First-principles data

[r²SCAN] Cu4Zn2Si2Te7Se (space group P1): Cu2ZnSiTe4–Cu2ZnSiSe4 mixing energy (P1 endmembers as reference) = 9.475 meV per atom
[sX-LDA] Cu4Zn2Si2TeSe7 (space group P1) (remark: doubtful: it includes the strain energy of another functional's geometry): Cu2ZnSiTe4–Cu2ZnSiSe4 mixing energy (P1 endmembers as reference) = 7.026 meV per atom